We ran PBEsol on a neutral nickel vacancy defect (VNi) (site 3 of 3) in IrCo₆Ni₅ (space group No. 65) (36-atom cell) and found that its density of states within about 0.4 eV of the Fermi energy is 1.266 states/eV per atom, its electron spin polarization in an energy window around EF is -50.52 %, its M_tot per cell is 40.79 μ_B and its maximum site-projected spin moment is 1.736 μ_B.
When gallium substituting for aluminum (GaAl) (next to 6 Ag, 7 Al and 1 Y) in YAg₅Al₇ (space group No. 5) (1 in 14) is calculated with HSE06, the density of states within about 0.4 eV of the Fermi energy is 0.220 states/eV per atom.
We ran HSE06 on arsenic substituting for silicon (AsSi) (next to 5 Hf, 3 Pd and 1 Si) in Hf₂PdSi₂ (space group No. 12) (1 in 12) and found that its density of states within about 0.4 eV of the Fermi energy is 0.329 states/eV per atom.
We ran LDA on a neutral zinc vacancy defect (VZn) in La₂Zn₂Al₃ (space group No. 11) (28-atom cell) and found that its density of states within about 0.4 eV of the Fermi energy is 0.686 states/eV per atom.
We ran r²SCAN on bismuth substituting for antimony (BiSb) in Hf₅GaSb₃ (space group No. 193) (1 in 12) and found that its density of states within about 0.4 eV of the Fermi energy is 0.379 states/eV per atom.
When Ti₄CuSe₈ (space group No. 119) is calculated with MGGAC, the density of states within about 0.4 eV of the Fermi energy is 0.531 states/eV per atom.
When Hf₂W₁₀Mo₉C₂₁ (space group No. 157) (close pair) is calculated with r2SCAN+SOC, the density of states within about 0.4 eV of the Fermi energy is 0.290 states/eV per atom.
We ran PBEsol on palladium substituting for gold (PdAu) in La₂AuIn₈ (space group No. 123) (1 in 4) and found that its density of states within about 0.4 eV of the Fermi energy is 0.442 states/eV per atom.
We ran r2SCAN+rVV10 on Ti₃MoRuCo (space group No. 99) and found that its density of states within about 0.4 eV of the Fermi energy is 0.737 states/eV per atom.
When La₄Sn₃ (space group No. 220) is calculated with HISS, the density of states within about 0.4 eV of the Fermi energy is 0.379 states/eV per atom.
We ran r²SCAN on copper substituting for chromium (CuCr) in HfWCr₄ (space group No. 216) (1 in 16) and found that its density of states within about 0.4 eV of the Fermi energy is 0.856 states/eV per atom.
When UAsS (space group P4/nmm) is calculated with HSE06, the density of states within about 0.4 eV of the Fermi energy is 0.387 states/eV per atom, the electron spin polarization in an energy window around EF is 61.16 % and the maximum site-projected spin moment is 2.278 μ_B. In experiments on it, the ordered moment is 1.2 μB (ZrSiS type, for U).